Computed values

At the DFT-r2SCAN level, ScOs2Si2 (Pbcm) shows a net magnetic moment of 0.0 μB/atom.
According to r2SCAN+rVV10, NaMgCl3 (R-3) has a net magnetic moment of 0.0 μB/atom.
At the DFT-r2SCAN level, Li<sub>2</sub>GaVO<sub>4</sub> (I-4m2, no. 119) shows a net magnetic moment of 0.2 μB/atom.
According to r2SCAN+U, LaFe<sub>2</sub>AsF<sub>4</sub> (C2/m, no. 12) has a net magnetic moment of 0.0 μB/atom.
At the r2SCAN+U level, FeNbF<sub>6</sub> (P-1, no. 2) shows a net magnetic moment of 0.4 μB/atom.
At the DFT-r2SCAN level, MgTa3H5 (Cm) shows a net magnetic moment of 0.0 μB/atom.
At the DFT-r2SCAN level, Ca<sub>2</sub>Pt<sub>3</sub> (Cmce, no. 64) shows a net magnetic moment of 0.0 μB/atom.
According to vdW-DF-cx, CaSnS<sub>2</sub> (R-3m, no. 166) has a net magnetic moment of 0.0 μB/atom.
At the r2SCAN+rVV10 level, Hg3Cd6S8 (C2) shows a net magnetic moment of 0.0 μB/atom.
According to DFT-r2SCAN, CsVF<sub>6</sub> (R-3, no. 148) has a net magnetic moment of 0.0 μB/atom.
At the DFT-r2SCAN level, Ni<sub>5</sub>CuGa<sub>2</sub>Al<sub>2</sub> (R-3m, no. 166) shows a net magnetic moment of 0.0 μB/atom.
At the r2SCAN+U level, NiMn<sub>2</sub>TcO<sub>6</sub> (P2<sub>1</sub>/c, no. 14) shows a net magnetic moment of 0.9 μB/atom.
At the vdW-DF-cx level, KCaBiI<sub>6</sub> (R3, no. 146) shows a net magnetic moment of 0.0 μB/atom.
At the r2SCAN+rVV10 level, CsLuTe<sub>2</sub> (R-3m, no. 166) shows a net magnetic moment of 0.0 μB/atom.
According to DFT-r2SCAN, Co<sub>2</sub>PtZn<sub>2</sub> (I4/mmm, no. 139) has a net magnetic moment of 0.7 μB/atom.
At the r2SCAN+U level, CePO4 (I-42m) (remark: the magnetic order is undecided) shows a net magnetic moment of 0.2 μB/atom.